{"compound": "K2NaInI4", "space_group": "P2/m, no. 10", "system": "Br_I defect (next to 1 In, 3 K and 2 Na), 4.17% Br doping", "method": "DFT-HSE06", "computed largest E_g near the Fermi energy [eV]": 3.496, "computed occupied-unoccupied gap [eV]": 3.496}
{"compound": "Ge3AsP2", "space_group": "C2/m, no. 12", "system": "In_Ge defect (next to 1 Ge and 3 P), sublattice concentration 1/18", "method": "HSE06+D3(BJ)", "computed largest E_g near the Fermi energy [eV]": 0.705, "computed occupied-unoccupied gap [eV]": 0.000}
{"compound": "Ca2AlBiO6", "space_group": "P2_1/c, no. 14", "system": "Mo_Bi defect, sublattice concentration 1/4", "method": "DFT-r2SCAN", "computed largest E_g near the Fermi energy [eV]": 1.820, "computed occupied-unoccupied gap [eV]": 0.333}
{"compound": "LiMgInO3", "space_group": "Imm2", "method": "DFT-HSE06", "computed largest E_g near the Fermi energy [eV]": 4.183, "computed occupied-unoccupied gap [eV]": 4.183}